Calculated properties

monoclinic Cd3 Ga1 In2 P3 Se3 (Cm, no. 8)
functional: DFT (r2SCAN)
remark: without LO-TO splitting
highest zone-center phonon frequency: 345 cm⁻¹

cubic F6 Ra1 Rb1 (Pm-3, no. 200), uniaxial strain ε = -2% along [001]
functional: PET-MAD-S 1.6 (machine-learned potential)
remark: doubtful: the cells may differ in a second way, such as a distortion that only some of them made, so their differences needn't come from the stated change; without LO-TO splitting
highest zone-center phonon frequency: 269 cm⁻¹

orthorhombic F6 N1 O2 V1 (Cmmm, no. 65), at p = 1 GPa
functional: PET-OMat-S+D3(BJ) (machine-learned potential)
remark: without LO-TO splitting
highest zone-center phonon frequency: 2455 cm⁻¹

VMo2CrO6 (R3)
functional: DFT (r2SCAN)
remark: without LO-TO splitting
highest zone-center phonon frequency: 675 cm⁻¹

Lu2GaAl2N5 (I-4m2)
functional: DFT (r2SCAN)
remark: without LO-TO splitting
highest zone-center phonon frequency: 726 cm⁻¹

Nb2AlC (R-3m), +3% biaxial strain in the (0001) plane, other dimensions held
functional: DFT (r2SCAN)
remark: without LO-TO splitting
highest zone-center phonon frequency: 601 cm⁻¹

Sr5Te3SSe (Cm)
functional: DFT (r2SCAN)
remark: without LO-TO splitting
highest zone-center phonon frequency: 188 cm⁻¹

CdIn2SiO6 (R3), on the lattice of ZnIn2SiO6
functional: DFT-PBEsol
remark: without LO-TO splitting
highest zone-center phonon frequency: 747 cm⁻¹

tetragonal Al1 Li1 O2 (I-42d, no. 122)
functional: vdW-DF
remark: without LO-TO splitting
highest zone-center phonon frequency: 727 cm⁻¹

cubic Mn1 Ni7 (Fm-3m, no. 225), -1.5% isotropic strain within the (001) plane
functional: MACE-MPA-0 (machine-learned potential)
remark: without LO-TO splitting
highest zone-center phonon frequency: 294 cm⁻¹

orthorhombic Ag1 In1 Ni1 (Imma, no. 74)
functional: DFT-PBEsol
remark: without LO-TO splitting
highest zone-center phonon frequency: 253 cm⁻¹

rhombohedral Al2 Hf1 N2 (R-3m, no. 166), lattice parameters set to Sc2HfN2 values
functional: BEEF-vdW
remark: without LO-TO splitting
highest zone-center phonon frequency: 321 cm⁻¹

rhombohedral As2 Cs1 K2 Rb1 Zn1 (R3m, no. 160)
functional: DFT-PBEsol
remark: without LO-TO splitting
highest zone-center phonon frequency: 325 cm⁻¹

rhombohedral As2 Ba4 Br1 H1 (R-3m, no. 166)
functional: DFT (r2SCAN)
remark: without LO-TO splitting
highest zone-center phonon frequency: 596 cm⁻¹

tetragonal Be2 Cu1 Ga1 Te4 (I-42m, no. 121)
functional: DFT (r2SCAN)
remark: without LO-TO splitting
highest zone-center phonon frequency: 462 cm⁻¹

Heusler MnPd2Ge (Fm-3m)
functional: MACE-MPA-0 (machine-learned potential)
remark: without LO-TO splitting
highest zone-center phonon frequency: 182 cm⁻¹

rhombohedral Au1 Cu1 Ga1 La1 (R3m, no. 160)
functional: MACE-MPA-0 (machine-learned potential)
remark: without LO-TO splitting
highest zone-center phonon frequency: 172 cm⁻¹

tetragonal ordered AlP0.25As0.25Sb0.5 (P-4m2, no. 115)
functional: DFT (r2SCAN)
remark: without LO-TO splitting
highest zone-center phonon frequency: 402 cm⁻¹

AlSc2Zr (P4/mmm)
functional: DFT-PBEsol
remark: without LO-TO splitting
highest zone-center phonon frequency: 270 cm⁻¹

monoclinic ordered In0.75Al0.25P (Pm, no. 6)
functional: DFT (r2SCAN)
remark: without LO-TO splitting
highest zone-center phonon frequency: 413 cm⁻¹

chalcopyrite BeSiAs2
functional: DFT (r2SCAN)
remark: without LO-TO splitting
highest zone-center phonon frequency: 555 cm⁻¹

tetragonal Ag1 Ti1 Zr1 (I4mm, no. 107), uniaxial strain ε = -2% along [100]
functional: PET-OMat-S (machine-learned potential)
remark: without LO-TO splitting
highest zone-center phonon frequency: 246 cm⁻¹

tetragonal Ba2 Ge1 O4 (I4/mmm, no. 139), uniaxially strained by +2% along [001], zero transverse strain
functional: DFT (r2SCAN)
remark: without LO-TO splitting
highest zone-center phonon frequency: 515 cm⁻¹

cubic ordered Hf0.5Zr0.5Co2 (F-43m, no. 216)
functional: hybrid DFT (HSE06)
remark: without LO-TO splitting
highest zone-center phonon frequency: 325 cm⁻¹

cubic Co2 In1 Mn1 (Fm-3m, no. 225)
functional: DFT (LDA)
remark: without LO-TO splitting
highest zone-center phonon frequency: 254 cm⁻¹

Hf5Ag (P4/mmm)
functional: DFT-PBEsol
remark: without LO-TO splitting
highest zone-center phonon frequency: 148 cm⁻¹

monoclinic ordered Sn0.5Si0.5O2 (P2/c, no. 13)
functional: DFT-PBEsol
remark: without LO-TO splitting
highest zone-center phonon frequency: 825 cm⁻¹

CaLaIr (P3m1), on the lattice of SrLaIr
functional: DFT (r2SCAN)
remark: without LO-TO splitting
highest zone-center phonon frequency: 165 cm⁻¹

monoclinic Al6 Ca2 Zn1 (C2/m, no. 12)
functional: PET-MAD-S 1.6 (machine-learned potential)
remark: without LO-TO splitting
highest zone-center phonon frequency: 353 cm⁻¹

trigonal ordered PbS0.25Se0.25Te0.5 (P3m1, no. 156), lattice parameters set to Hg4SSeTe2 values
functional: DFT (r2SCAN)
remark: without LO-TO splitting
highest zone-center phonon frequency: 264 cm⁻¹

tetragonal Co2 Mg1 Ta1 (P4/mmm, no. 123), -0.8% isotropic strain within the (001) plane
functional: PET-OMat-S (machine-learned potential)
remark: without LO-TO splitting
highest zone-center phonon frequency: 285 cm⁻¹

hexagonal Se2 Sn1 Zn1 (P6_3mc, no. 186)
functional: rVV10
remark: without LO-TO splitting
highest zone-center phonon frequency: 226 cm⁻¹